Simulation summary

TaAl3 (space group I4/mmm), D022 structure, under a constant hydrostatic pressure of 4 GPa, in tension along [001], other stresses relaxed, stress and strain counted from the hydrostatic state
functional: r2SCAN
remark: past the first instability in r2SCAN
transverse strain (perpendicular to the load and to [100], at 17.5% tensile strain): -1.7 %
transverse strain (perpendicular to the load and to [100], at 20% tensile strain): -1.8 %
transverse strain (perpendicular to the load and to [100], at 22.5% tensile strain): -2.0 %
transverse strain (perpendicular to the load and to [100], at 25% tensile strain): -2.1 %
transverse strain (perpendicular to the load and to [100], at 27.5% tensile strain): -2.2 %
transverse strain (perpendicular to the load and to [100], at 30% tensile strain): -2.3 %

(101) face of alpha-cristobalite SiO2 carrying 4.9 hydroxyls per square nanometre as single silanols, C atom (in C10H10LaO3; bonded to H and 2 C; C-C 1.38 to 1.42 Å) of the adsorbed product of the step O-La(C5H5)2* + O3 → O-La(C5H5)(C5H5O3)* (earlier: LaCp3 binds at O-H and loses Cp as CpH), adsorbed at an areal density of 0.61/nm²
functional: PBEsol ΔSCF on r2SCAN+rVV10 geometries
remark: not checked against measurements; the product may have lower forms; less sure, as electrons probably drifted into a level that the hole pulls down
core-level C 1s binding-energy shift (relative to C bonded to H, 2 C and La in gaseous LaCp3): 0.16 eV

hydroxylated monoclinic ZrO2(-111) surface (4.5 bridging OH/nm²), Zr atom (bonded to 4 N, and to 2 O of the surface) of intact adsorbed Zr(NMe2)4, adsorbed at an areal density of 0.75/nm²
functional: HSE06 ΔSCF on r2SCAN+rVV10 geometries
remark: not checked against measurements; a bond of the surface opens; less sure for a transition metal in a compound
core-level Zr 3d5/2 binding-energy shift (relative to Zr bonded to 4 N in gaseous Zr(NMe2)4): 0.35 eV

sapphire (alumina), substitutional Rh impurity at the Al site, charge -2, spin 1, about C3 symmetry, nucleus: O with 4 Al at 1.80 to 2.08 Å, 4.25 Å from the atom with the most spin, mean of 3 alike
functional: HSE06
principal ¹⁷O hyperfine value (smallest in size): -1.53 MHz
principal ¹⁷O hyperfine value (middle in size): -1.62 MHz
principal ¹⁷O hyperfine value (largest in size): -2.38 MHz
core-polarization part of the isotropic ¹⁷O hyperfine coupling: 0.11 MHz

the intermediate in the aqueous cleavage of the Si-N bond of SiF3-NHBH2 (a cluster model of SiBN) by OH⁻, 3 further explicit waters, etchant at 1 mol/L, associative path; at this point: adduct
functional: ωB97M-V/SMD//B3LYP-D4
Si-N Wiberg bond order (bond to the leaving group): 0.66
intrinsic atomic orbital charge on the central Si: 1.97 e
intrinsic atomic orbital charge on the leaving N: -0.96 e
Si-O Wiberg bond order (new bond): 0.70

monoclinic hafnium oxide (space group P21/c, no. 14), Lu–F complex (Lu_Hf–F_i), charge -2, atom: O with 2 Hf at 2.00 to 2.08 Å, 1 Lu at 2.22 Å, 1 F at 2.31 Å and 1 O at 2.43 Å, 2.2 Å from the defect
functional: PBEsol ΔSCF on r2SCAN geometries
remark: such values missed their lab check
core-level O 1s binding-energy shift (relative to the same site in the perfect crystal): -1.02 eV
core-level O 1s binding-energy shift (relative to the mean over O's sites in the perfect crystal): -1.26 eV

the reaction Rh(MeCp)(chd)* → Rh(cyclo[CH2CHCHCHCHCH])(MeCp)* + H* on Rh(100), chd: 1,3-cyclohexadiene
functional: RPBE//rev-vdW-DF2
remark: an adsorbed state has a lower form, perhaps behind a barrier; a lower path, on which other bonds change too, may exist; the reactant is unbound in this method, so this means little
activation barrier from the adsorbed reactant: 0.96 eV

a shorted capacitor of polar (Pca21) Hf0.5Zr0.5O2 (001) between W(110) electrodes, 8 cation planes thick, ordered alloy, bcc W strained to fit the film, abrupt single-domain model, polarization counted from cubic fluorite, with Sc in place of all the outermost cations and 1/2 O removed for each outermost cation at its top interface, polarized away from the top interface
functional: LDA on r2SCAN+rVV10 geometries
remark: the same calculation in HSE06 missed its lab check
electron barrier (interface that the polarization points away from): 2.02 eV
electron barrier (interface that the polarization points toward): 1.69 eV
hole barrier (interface that the polarization points away from): 1.98 eV
hole barrier (interface that the polarization points toward): 2.31 eV